Computed values

[HSE12s] tetragonal Ga2Mn5Ge (space group I-4m2), ε_biax = -1% in the (001) plane (remark: not the ground state): magnetization M = 0.00 μB per atom
[PBEsol] orthorhombic Rb2SiSb2 (space group Ibam): m_h* (harmonic average over directions) = 0.570 m_e, modulus of rigidity (Hill average) = 6.94 GPa, Hill-averaged Young's modulus = 18.29 GPa, ν (Hill average) = 0.318, speed of sound (longitudinal, polycrystalline) = 2.597 km s⁻¹
[vdW-DF2] orthorhombic B4BiAsSb2 (space group Amm2): calculated energy gap = 0.29 eV
[r2SCAN+D3(BJ)-ATM] triclinic Rb2TeSeS4 (space group P1), +1.2% axial strain in the [001] direction (remark: doubtful): m_h* (harmonic average over directions) = 1.338 m_e